## ordered Cd$_{0.625}$Hg$_{0.375}$Se$_{0.75}$Te$_{0.25}$ in P1, #1, V$_{\mathrm{Hg}}^{0}$ (next to 4 Se), 32-site supercell, all Δμ = 0 relative to the elemental phases
MACE-MPA-0 (machine-learned potential) results
ΔE$_{f}$: 0.97 eV

## AlGa$_{5}$As$_{2}$Sb$_{4}$ in Cm, #8, V$_{\mathrm{As}}^{0}$ (next to 4 Ga), 36-site supercell, all Δμ = 0 relative to the elemental phases
vdW-DF2 results
remark: doubtful: it includes the strain energy of another functional's geometry
ΔE$_{f}$: 1.05 eV

## Hf5Bi4 in I4/m, neutral Hf vacancy (13-fold site), 27-atom cell, Bi-rich
rMS-RPBEl results
remark: doubtful: it includes the strain energy of another functional's geometry
ΔE$_{f}$: 1.32 eV

## BaHAt in P4/nmm, #129, V$_{\mathrm{Ba}}^{0}$, 24-site supercell, all Δμ = 0 relative to the elemental phases
DFT-HSE06 results
remark: doubtful: it includes the strain energy of another functional's geometry
ΔE$_{f}$: 7.61 eV

## Ir5Ge7 in I4mm, neutral Ge-on-Ir antisite (10-fold site), 36-atom cell, Ge-rich
DFT-HSE06 results
remark: doubtful: it includes the strain energy of another functional's geometry
ΔE$_{f}$: 0.33 eV

## Fe4PtPd3 in Cmmm, neutral Pd-on-Fe antisite, 32-atom cell, from the pure elements
PET-OMat-S (machine-learned potential) results
ΔE$_{f}$: -0.04 eV

## Ti-Mn-Sn compound TiMn$_{4}$Sn in F$\bar{4}$3m, #216, V$_{\mathrm{Ti}}^{0}$, 24-site supercell, all Δμ = 0 relative to the elemental phases
DFT-r2SCAN results
remark: doubtful: it includes the strain energy of another functional's geometry
ΔE$_{f}$: 3.73 eV

## Au2Cu3InSn6 in Cm, neutral Sn vacancy (next to 2 Au, 3 Cu, 1 In and 3 Sn), 36-atom cell, from the pure elements
DFT-r2SCAN results
ΔE$_{f}$: 0.13 eV